According to r2SCAN, AgAsTeO6 (space group P-31c, no. 163) has a volume of 12.9 Å³/atom.
According to r2SCAN, SnF3 (space group Fm-3m) has a volume of 20.6 Å³/atom.